First-principles data

compound  case  method  remark  Al 2p3/2 core-level binding energy (CLBE, Fermi-level reference, aligned to one measured peak) [eV]  aluminum 2p3/2 core-electron binding energy shift (ΔCEBE) from the same level in the substrate [eV]  Al 2p3/2 initial-state shift vs. the substrate line [eV]  final-state contribution to the Al 2p3/2 core-level shift relative to the substrate peak [eV]
pristine Al(111)  surface Al atom (bonded to 9 Al, and to N of the adsorbate; 0.1 Å above the adsorbate-free surface's top heavy atom; one of 2 alike) beside the adsorbed product of the step NH3 → NH2* + H* (NH3 dissociates at a bond to H), surface coverage 0.91 nm⁻²  r2SCAN ΔSCF on r2SCAN+rVV10 geometries  its lab check passed, but had no case like this; the product may have lower forms  73.05  0.40  0.36  0.04